Computed values

- otherwise H-passivated Si(110) surface, reaction GeH3* + H* → GeH2* + H2(g) (elimination from an adsorbed fragment; the group's H leaves with the other site's H) at two bonded surface atoms (Si-GeH3 and Si-H), 1.25 nm² cell: HSE06-D3(BJ)//r2SCAN+rVV10 (remark: not checked against measurements; may be too high, as the path was followed without spin; the path's product lies well above the lowest) reverse barrier (from the adsorbed products) 0.07 eV